Formula, Case, Functional, Remark, Result
elementary step SiH2I2* → SiHI2* + H* on the Ni/Si-terminated NiSi(111) surface precovered by 1.9 Me-amd nm⁻², "1.54 nm² cell, Me-amd: N,N'-dimethylacetamidinate", harmonic transition-state theory on optB88-vdW//rev-vdW-DF2, "the same calculation in rev-vdW-DF2 missed its lab check on clean surfaces' barriers; a pose with a barely broken bond is lower; an adsorbed state may be short-lived; it may split as it lands; the layer rearranges into a higher form than its reference, and a lower one may exist; the search may have missed a lower arrangement of the layer; getting through the layer probably has a higher barrier; only an estimate, as no saddle converged", log₁₀ of the forward rate constant k_f (s⁻¹) at 200 °C 9.8; log₁₀ of the forward rate constant k_f (s⁻¹) at 300 °C 10.4; log₁₀ of the forward rate constant k_f (s⁻¹) at 400 °C 10.8
the reaction Ti(N(CH3)2)4* → Ti(N(CH3)2)3* + N(CH3)2* on Si-terminated C54-TiSi2(111) precovered with 3.9 N(CH3)2 per nm², 1.82 nm² cell, harmonic transition-state theory on RPBE//rev-vdW-DF2, "the search may have missed a lower arrangement of the layer; may be too fast, as any rise to the separated fragments isn't counted; the reactant is unbound in this method, so this means little", log₁₀ of the forward rate constant k_f (s⁻¹) at 200 °C -24.9; log₁₀ of the forward rate constant k_f (s⁻¹) at 300 °C -18.7; log₁₀ of the forward rate constant k_f (s⁻¹) at 400 °C -14.4
reaction Ru(EtCp)(dmpd)* → Ru(dmpd)* + (EtCp)* on Ru(10-15) precovered with 11.8 H per nm², "1.69 nm² cell, dmpd: 2,4-dimethylpentadienyl", harmonic transition-state theory on RPBE//rev-vdW-DF2, "the barrier may be far too high, as the path may not begin at the reactant's lowest pose; DFT didn't follow the whole path; may be too fast, as any rise to the separated fragments isn't counted; the reactant is unbound in this method, so this means little", log₁₀ of the forward rate constant k_f (s⁻¹) at 200 °C -5.7; log₁₀ of the forward rate constant k_f (s⁻¹) at 300 °C -2.4; log₁₀ of the forward rate constant k_f (s⁻¹) at 400 °C 0.0
CH3 loss from Si(CH3)3(OC(CH3)(CHC(CH3)(O)))* to give Si(CH3)2(OC(CH3)(CHC(CH3)(O)))* and CH3* on Ni(111), -, harmonic transition-state theory on optB88-vdW//rev-vdW-DF2, the same calculation in rev-vdW-DF2 missed its lab check on barriers, log₁₀ of the forward rate constant k_f (s⁻¹) at 200 °C -0.1; log₁₀ of the forward rate constant k_f (s⁻¹) at 300 °C 2.0; log₁₀ of the forward rate constant k_f (s⁻¹) at 400 °C 3.5; log10 of the reverse reaction rate per site in s⁻¹ at unit coverages and 300 °C 0.3; log10 of the reactive uptake coefficient per gas-surface collision at T = 300 °C -1.4
the reaction HCN* → CH* + N* on Al/Cu-terminated η2-CuAl(001) (axes b < c < a), -, harmonic transition-state theory on rev-vdW-DF2, "this method missed its lab check on barriers; the barrier may be too low, as DFT didn't follow the whole path", log₁₀ of the forward rate constant k_f (s⁻¹) at 200 °C -5.1; log₁₀ of the forward rate constant k_f (s⁻¹) at 300 °C -2.0; log₁₀ of the forward rate constant k_f (s⁻¹) at 400 °C 0.2; log10 of the reverse reaction rate per site in s⁻¹ at unit coverages and 300 °C -2.3; log10 of the reactive uptake coefficient per gas-surface collision at T = 300 °C -6.6
reaction AlH3(N(CH3)3)* → AlH3* + N(CH3)3* on Ir(111) precovered with 6.8 Cl per nm², A = 1.03 nm², harmonic transition-state theory on optB88-vdW//rev-vdW-DF2, "the same calculation in rev-vdW-DF2 missed its lab check on clean surfaces' barriers; an adsorbed state may be short-lived; it may split as it lands; only an estimate, as no saddle converged; may be too fast, as any rise to the separated fragments isn't counted", log₁₀ of the forward rate constant k_f (s⁻¹) at 200 °C -6.3; log₁₀ of the forward rate constant k_f (s⁻¹) at 300 °C -2.6; log₁₀ of the forward rate constant k_f (s⁻¹) at 400 °C 0.0
Al(C2H5)3* + CuCl* -> Al(C2H5)3Cl* + Cu* on Al/Cu-terminated θ CuAl2 (101), -, harmonic transition-state theory on optB88-vdW//rev-vdW-DF2, "the same calculation in rev-vdW-DF2 missed its lab check on barriers; the path's real top is probably higher; only an estimate, as no saddle converged", log10 of the forward reaction rate per site in s⁻¹ at unit coverages and 200 °C 1.6; log10 of the forward reaction rate per site in s⁻¹ at unit coverages and 300 °C 3.4; log10 of the forward reaction rate per site in s⁻¹ at unit coverages and 400 °C 4.7; log10 of the reverse reaction rate per site in s⁻¹ at unit coverages and 300 °C 4.0
decomposition of chemisorbed or physisorbed SiHF to surface-bound SiH and F on Si/Ti-terminated Ti5Si3(0001), -, harmonic transition-state theory on rev-vdW-DF2, "this method missed its lab check on barriers; the program warned about an electronic state; the barrier may be too low, as DFT didn't follow the whole path", log₁₀ of the forward rate constant k_f (s⁻¹) at 200 °C 11.3; log₁₀ of the forward rate constant k_f (s⁻¹) at 300 °C 11.6; log₁₀ of the forward rate constant k_f (s⁻¹) at 400 °C 11.8; log10 of the reverse reaction rate per site in s⁻¹ at unit coverages and 300 °C 3.0